Task: estimate the DFT (LDA) result for Cs2TeN2 (space group R-3m).
Answer: elastic stiffness constant C13 6.14 GPa, elastic stiffness constant C33 47.13 GPa, elastic stiffness constant C44 6.83 GPa, Hill-averaged Poisson ratio 0.314, polycrystalline P-wave velocity 2.370 km s⁻¹ and transverse sound velocity v_t of the polycrystalline aggregate 1.235 km s⁻¹

Q: What does DFT-HSE06 give for Ta2RuNi (space group P4/mmm)?
A: The elastic stiffness constant C13 is 208.8 GPa, the elastic stiffness constant C33 is 361.7 GPa, the elastic stiffness constant C44 is 104.9 GPa, the Hill-averaged Poisson ratio is 0.377, the polycrystalline P-wave velocity is 4.796 km s⁻¹ and the transverse sound velocity v_t of the polycrystalline aggregate is 2.133 km s⁻¹.

Q: What does DFT-HSE06 give for HfZr2Cu (space group P4/mmm)?
A: The elastic stiffness constant C13 is 78.73 GPa, the elastic stiffness constant C33 is 156.1 GPa, the elastic stiffness constant C44 is 64.89 GPa, the Hill-averaged Poisson ratio is 0.279, the polycrystalline P-wave velocity is 4.537 km s⁻¹ and the transverse sound velocity v_t of the polycrystalline aggregate is 2.514 km s⁻¹.

Task: estimate the DFT (LDA) result for Na2MgHgF6 (space group R3).
Answer: elastic stiffness constant C13 53.02 GPa, elastic stiffness constant C33 77.22 GPa, elastic stiffness constant C44 24.59 GPa, Hill-averaged Poisson ratio 0.357, polycrystalline P-wave velocity 4.422 km s⁻¹ and transverse sound velocity v_t of the polycrystalline aggregate 2.088 km s⁻¹

Q: What does DFT-PBEsol give for RhPt2Zn (space group I-4m2)?
A: The elastic stiffness constant C13 is 204.3 GPa, the elastic stiffness constant C33 is 321.8 GPa, the elastic stiffness constant C44 is 107.5 GPa, the polarization-averaged intraband plasma energy is 3.836 eV, the ħω_p,ab is 4.138 eV and the ħω_p,c is 3.144 eV.

Q: What does DFT-PBEsol give for La2AgC (space group R-3m)?
A: The elastic stiffness constant C13 is 41.58 GPa, the elastic stiffness constant C33 is 103.2 GPa, the elastic stiffness constant C44 is 25.00 GPa, the polarization-averaged intraband plasma energy is 3.171 eV, the ħω_p,ab is 3.719 eV and the ħω_p,c is 1.579 eV.

Q: What does DFT-HSE06 give for MgY2ZrN4 (space group I-42m)?
A: The elastic stiffness constant C13 is 108.5 GPa, the elastic stiffness constant C33 is 147.3 GPa, the elastic stiffness constant C44 is 61.70 GPa, the Hill-averaged Poisson ratio is 0.349, the polycrystalline P-wave velocity is 6.255 km s⁻¹ and the transverse sound velocity v_t of the polycrystalline aggregate is 3.008 km s⁻¹.

Q: What does DFT-PBEsol give for Rb3ClBr2 (space group P-3m1)?
A: The elastic stiffness constant C13 is 11.90 GPa, the elastic stiffness constant C33 is 20.55 GPa, the elastic stiffness constant C44 is 11.73 GPa, the Hill-averaged Poisson ratio is 0.286, the polycrystalline P-wave velocity is 2.748 km s⁻¹ and the transverse sound velocity v_t of the polycrystalline aggregate is 1.505 km s⁻¹.

Q: What does DFT (LDA) give for Co2WAl (space group P4/mmm)?
A: The elastic stiffness constant C13 is 188.6 GPa, the elastic stiffness constant C33 is 383.1 GPa, the elastic stiffness constant C44 is 191.2 GPa, the Hill-averaged Poisson ratio is 0.262, the polycrystalline P-wave velocity is 6.295 km s⁻¹ and the transverse sound velocity v_t of the polycrystalline aggregate is 3.577 km s⁻¹.

Task: estimate the DFT-PBEsol result for CaZnSbH (space group R-3m).
Answer: elastic stiffness constant C13 22.07 GPa, elastic stiffness constant C33 88.59 GPa, elastic stiffness constant C44 31.99 GPa, Hill-averaged Poisson ratio 0.227, polycrystalline P-wave velocity 4.446 km s⁻¹ and transverse sound velocity v_t of the polycrystalline aggregate 2.643 km s⁻¹

Q: What does DFT-PBEsol give for Ba3Ga2O6 (space group I4/mmm)?
A: The elastic stiffness constant C13 is 61.12 GPa, the elastic stiffness constant C33 is 184.1 GPa, the elastic stiffness constant C44 is 44.95 GPa, the Hill-averaged Poisson ratio is 0.306, the polycrystalline P-wave velocity is 5.164 km s⁻¹ and the transverse sound velocity v_t of the polycrystalline aggregate is 2.731 km s⁻¹.

Task: estimate the vdW-DF-C09 result for CdSiS3 (space group R-3).
Answer: elastic stiffness constant C13 44.45 GPa, elastic stiffness constant C33 121.8 GPa, elastic stiffness constant C44 10.38 GPa and Hill-averaged Poisson ratio 0.367

Task: estimate the DFT-HSE06 result for ordered Mg0.5Cd0.5Pt (space group I4/mmm).
Answer: elastic stiffness constant C13 124.6 GPa, elastic stiffness constant C33 191.0 GPa, elastic stiffness constant C44 80.81 GPa, Hill-averaged Poisson ratio 0.316, polycrystalline P-wave velocity 4.101 km s⁻¹ and transverse sound velocity v_t of the polycrystalline aggregate 2.128 km s⁻¹

Task: estimate the DFT-PBEsol result for Cd3Zn2S3Se2 (space group R3m).
Answer: elastic stiffness constant C13 43.08 GPa, elastic stiffness constant C33 107.4 GPa, elastic stiffness constant C44 17.86 GPa, Hill-averaged Poisson ratio 0.350, polycrystalline P-wave velocity 4.245 km s⁻¹ and transverse sound velocity v_t of the polycrystalline aggregate 2.040 km s⁻¹

Q: What does DFT-PBEsol give for CuAl2AsSe2 (space group I-4m2)?
A: The elastic stiffness constant C13 is 58.35 GPa, the elastic stiffness constant C33 is 99.46 GPa, the elastic stiffness constant C44 is 41.04 GPa, the Hill-averaged Poisson ratio is 0.310, the polycrystalline P-wave velocity is 5.089 km s⁻¹ and the transverse sound velocity v_t of the polycrystalline aggregate is 2.671 km s⁻¹.

Task: estimate the DFT-HSE06 result for AgCuGa (space group P-6m2).
Answer: elastic stiffness constant C13 57.04 GPa, elastic stiffness constant C33 140.6 GPa, elastic stiffness constant C44 23.18 GPa, Hill-averaged Poisson ratio 0.335, polycrystalline P-wave velocity 4.033 km s⁻¹ and transverse sound velocity v_t of the polycrystalline aggregate 2.008 km s⁻¹